First-principles data

crystal & symmetry & system & theory & remark & result \\
\hline
reaction Al(CH3CH(CH2)CH3)Br2* → Al(CH3CH(CH2)CH3)Br* + Br* on Al-terminated D023-ZrAl3(110) & - & - & harmonic transition-state theory on rev-vdW-DF2 & this method missed its lab check on barriers & log10 of the forward rate constant in s⁻¹ (200 °C) 12.1; log10 of the forward rate constant in s⁻¹ (300 °C) 12.2; log10 of the forward rate constant in s⁻¹ (400 °C) 12.2; log10 of the backward rate constant in s⁻¹ (300 °C, per site at unit coverages) 10.7; log10 of the reaction probability per collision from the gas (300 °C) 0.0 \\
surface reaction Si$_2$H$_6$(ads) → 2 SiH$_3$(ads) on Si-terminated NiSi$_2$(111) with 5.2 CH$_2$CHCH$_2$ per nm² coadsorbed & - & 1.15 nm² of surface per periodic cell & optB88-vdW//rev-vdW-DF2 & not checked against measurements; the surface itself rearranges; the layer rearranges into a lower form than its reference; the layer has a lower arrangement that the search missed; the search may have missed a lower arrangement of the layer & reaction energy (each species adsorbed separately) 0.23 eV \\
4H-SiC & P63mc & Cd on Si's site, 4H polytype, charge -1, spin 1/2, on the hexagonal site of Si, about C1 symmetry & DD-PBE0 on HSE06 geometries & - & net spin on all the C atoms 0.87 electrons; net spin on all the Cd atoms 0.08 electrons; net spin on all the Si atoms 0.05 electrons \\
sinoite (disilicon dinitride oxide) & - & Al$_{\mathrm{Si}}$-V$_{\mathrm{N}}$ complex, defect charge 0, C1 point symmetry & PBEsol at r2SCAN's lattice & - & bond length Al-O (at the defect) 1.686 Å \\
cubic indium oxide & - & N$_{\mathrm{O}}$-N$_{\mathrm{O}}$ complex, +2 charge state, S = 1, near-C2 symmetry & HSE06 & such values missed their lab check; not corrected for spin contamination & zero-field splitting D (spin-spin part only) 21041 MHz; size of the zero-field splitting E (spin-spin part only) 237 MHz \\
clean (0001) surface of ruthenium & - & O atom (bonded to C and Hf, and to Ru of the surface; one of 3 alike) of intact adsorbed Hf(OEt)4, areal coverage of 0.63 per square nanometer & r2SCAN ΔSCF on r2SCAN+rVV10 geometries & not checked against measurements & core-level O 1s binding-energy shift (relative to O bonded to C and Hf in gaseous Hf(OEt)4, a mean over 4 such atoms, after adding the adsorbate-free surface's work function) -0.60 eV; initial-state part of the O 1s shift (relative to O bonded to C and Hf in gaseous Hf(OEt)4, a mean over 4 such atoms, after adding the adsorbate-free surface's work function) 1.90 eV; final-state (screening) part of the O 1s shift (relative to O bonded to C and Hf in gaseous Hf(OEt)4, a mean over 4 such atoms, after adding the adsorbate-free surface's work function) -2.50 eV \\
a Si dangling bond (backed by two O and one Si) near the interface of SiO2 on Si(111) & - & 1.4 Å into the amorphous SiO2 from interface 1, total charge 0, reaction: Si-H → H in one of that atom's back bonds & r²SCAN & one path at one site in one model; only H's modes are counted; the same calculation in HSE06 missed its lab check & zero-point correction to the forward barrier (with hydrogen) -0.052 eV; zero-point correction to the forward barrier (with deuterium) -0.037 eV; zero-point correction to the reverse barrier (with hydrogen) -0.015 eV; zero-point correction to the reverse barrier (with deuterium) -0.011 eV; zero-point correction to the reaction energy (with hydrogen) -0.037 eV; zero-point correction to the reaction energy (with deuterium) -0.026 eV \\
monoclinic hafnium oxide & - & Nb$_{\mathrm{Hf}}$-V$_{\mathrm{O}}$ complex, charge 0, spin 1/2, on the O site with 4 Hf at a mean 2.20 Å, about C1 symmetry, nucleus: Hf with 7 O at 2.04 to 2.26 Å, 3.32 Å from the atom with the most spin & HSE06 & hardly checked against measurements for such a metal; the isotropic part lacks core polarization & principal ¹⁷⁷Hf hyperfine value (smallest in size) 6.76 MHz; principal ¹⁷⁷Hf hyperfine value (middle in size) 7.22 MHz; principal ¹⁷⁷Hf hyperfine value (largest in size) 7.83 MHz \\